Calculated properties

Calculations on H solute at the (10-13)[1-210] STGB in hcp Ru (interstitial impurity, 1.5 impurity atoms per nm²) with r2SCAN yield a d_min(H-Ru) of 1.92 Å, a Bader charge on the hydrogen solute of -0.20 e and a dilation normal to the GB plane relative to the clean GB of 0.02 Å.